## baddeleyite-type HfO2, Al_Hf–Cu_i complex, lowest formation energy configuration for each q
HSE06 results
remark: not checked against measurements
(2+/1+) CTL above the VBM: 0.91 eV
rate of change with pressure of E_T − E_V for the (+2/+1) level: -5 meV/GPa
pressure coefficient of the depth of the (+2/+1) charge transition level below the conduction band edge: 6 meV/GPa

## reaction HCO* → CH* + O* on Al-terminated D023-ZrAl3(110)
rev-vdW-DF2 results
remark: this method missed its lab check
barrier height from the adsorbed reactant to the transition state: 0.28 eV

## the reaction RhH(CO)4* + H* → Rh(CO)4* + H2* on Rh(111) precovered with 9.9 H per nm², 1.01 nm² cell
r2SCAN+rVV10//rev-vdW-DF2 results
remark: the same calculation in rev-vdW-DF2 missed its lab check on clean surfaces' barriers; an adsorbed state may be short-lived; it may split as it lands; the path may rise further; only an estimate, as no saddle converged; the slab's lower magnetic state isn't used
energy barrier measured from the isolated adsorbed reactants: 0.67 eV

## SiH2(NEt2)2 adsorbed on bare InP(110), coverage 0.51 per nm², intact
ωB97M-V//r2SCAN+rVV10 results
remark: the same calculation in r2SCAN+rVV10 missed its lab check
adsorption energy E_ads (negative = exothermic): -1.42 eV

## cubic In2O3, Tc_In, charge +2, spin 1, on the In site with 6 O at a mean 2.19 Å, about C2 symmetry, nucleus: In with 6 O at 2.15 to 2.34 Å, 3.4 Å from the atom with the most spin, mean of 2 alike
HSE06 results
remark: the isotropic part lacks core polarization
¹¹⁵In isotropic hyperfine constant: 57.1 MHz
anisotropic ¹¹⁵In hyperfine interaction constant b (A∥ = a + 2b): 1.79 MHz

## polar Pca2_1 Hf0.5Zr0.5O2(001) slab between the Ti faces of two TiN(111) electrodes shorted together, 8 cation planes thick, ordered alloy, rock-salt TiN strained to fit the film, abrupt single-domain model, polarization counted from cubic fluorite, with 1/2 H added for each outermost cation at its top interface, polarized away from the top interface, at the interface that the polarization points toward
r2SCAN+rVV10 results
remark: not checked against measurements; the film became distorted at an interface; the film reconstructed here
interfacial separation (outermost film cations to first electrode plane): 2.63 Å
rumpling of the electrode's first atomic plane: 0.22 Å
areal Bader charge density of the nearer half of the electrode: 5.87 e/nm²
average Bader charge per O atom in the film's outermost O layer: -1.41 e
z(outermost O) − z(outermost cations) in the film (z pointing outward): 1.53 Å

## NiSi (space group Pnma), C_i, minimum-energy position, for CH4 decomposing to dissolved C and free H2
r2SCAN+rVV10 on rescaled r2SCAN geometries results
remark: not checked against measurements
heat of solution without zero-point correction: 4.39 eV
solution energy including r2SCAN zero-point energy: 3.84 eV

## hydrogen-terminated germanium (111) with one hydrogen atom on every surface atom, band of the antisymmetric Hf-N stretch of N bonded to two C and Hf (mixed with the rock of CH3 bonded to N; symmetric N-C stretch of CH3 bonded to N; 2 modes per cell) at the reacting site after the step Ge-H* + Hf(NMe2)4 → Ge-Hf(NMe2)3* + HNMe2, 1.2 nm² supercell
rev-vdW-DF2 results
remark: the product may have lower forms
ω_harm (intensity-weighted mean): 529 cm^-1

## SiO2(101) (α-cristobalite, 4.9 single silanols/nm²), reaction Y-O-H* + SiH(NMe2)3 → Y-O-SiH(NMe2)2* + HNMe2 (next cycle's ligand exchange; following O-H* + YCp3 → O-Y(C5H5)2* + CpH and then O-Y(C5H5)2* + H2O → O-Y(C5H5)(OH)* + CpH and then O-Y(C5H5)(OH)* + H2O → O-Y(OH)2* + CpH; the grafted Y is bonded to three O and one OH of the surface), 1.63 nm² surface cell
HSE06-D3(BJ)//r2SCAN+rVV10 with a ωB97M-V cluster correction results
remark: not checked against measurements; a surface group had already gained or lost an atom, unlike in the equation; the reference surface relaxed to a lower form; the starting fragment isn't quite the equation's
energy of adsorption of the unreacted species (exothermic taken as negative): -1.18 eV
reaction energy with reactants and products at infinite separation: -0.90 eV
pre-desorption reaction energy E_rxn (vs. separated reactants): -1.20 eV
desorption energy E_des of the gaseous product: 0.30 eV

## gas-phase complex formed between TaBr5 and (CH3)3CNH2 before protolysis releases HBr and leaves Ta((CH3)3CNH)Br4, singlet state
PW6B95-D3(BJ)//ωB97X-D3(BJ) results
remark: not checked against measurements
enthalpy at 298 K with respect to the infinitely separated reactants: -120.8 kJ/mol

## HfZrO4 (space group Pc), N_O, O site, 2 Hf + 2 Zr neighbours at a mean 2.19 Å, net moment 1 μB at charge +4 and 0 μB at charge +3
HSE06 results
remark: it has rearranged away from the named sites; one charge is never the lowest (negative U); such energies were too low in their lab check
vertical PL energy, conduction band electron captured by the defect at q = +4: 3.00 eV

## Al-terminated NiAl(100) slab with Nb substituted at one Al site 2.9 Å below the surface
r2SCAN+rVV10 on rescaled rev-vdW-DF2 geometries results
remark: the same calculation in rev-vdW-DF2 missed its lab check on pure metals; the clean slab may be magnetic
ΔE_sub (Nb from Nb(s), Al to Al(s)): 1.61 eV

## adsorbed MoO2Br2 on tetragonal MoSi2(112) (Si termination, 5.6 I/nm² preadsorbed), 1.24 nm² surface supercell
optB88-vdW//rev-vdW-DF2 results
remark: the same calculation in rev-vdW-DF2 missed its lab check on clean surfaces; the surface itself rearranges; the layer rearranges into a higher form than its reference, and a lower one may exist; an adsorbed state may be short-lived; the search may have missed a lower arrangement of the layer
ΔE_ads relative to the clean surface (positive = weaker adsorption): 0.61 eV

## amorphous form of Ga2O3, 12 O atoms (those within 4 Å of the defect) at an O vacancy (charge +2; the missing O was bonded to 3 Ga; nearest metals Ga at 1.6 Å, Ga at 2.5 Å, Ga at 2.7 Å, Ga at 3.2 Å and Ga at 3.3 Å)
r²SCAN results
remark: not checked against measurements; a learned potential made the glass; without the cell's charged background, about 0.2 eV higher per unit of positive charge
site-averaged initial-state O 1s CLBE shift relative to the same sites without the defect: 0.32 eV

## β-ZrF4(100) with one added ZrF4 unit, reaction ZrI2* + F* + HI(g) → ZrI3* + HF(g) at the added Zr atom (originally bonded to 6 F), 1.54 nm² cell
RPBE//r2SCAN+rVV10 results
remark: not checked against measurements
ΔE_uptake of the ligand: 0.56 eV

## decomposition of surface-bound HCOOH to surface-bound COOH and H on Mo(321) with 1.2 coadsorbed C6H6 per nm², 1.67 nm² surface supercell
harmonic transition-state theory on optB88-vdW//rev-vdW-DF2 results
remark: the same calculation in rev-vdW-DF2 missed its lab check on clean surfaces' barriers
log10 of the forward rate constant in s⁻¹ at 200 °C: 10.2
log10 of the forward rate constant in s⁻¹ at 300 °C: 10.7
log10 of the forward rate constant in s⁻¹ at 400 °C: 11.0
base-10 logarithm of the per-site reverse rate constant in s⁻¹ at 300 °C and unit coverages: 4.2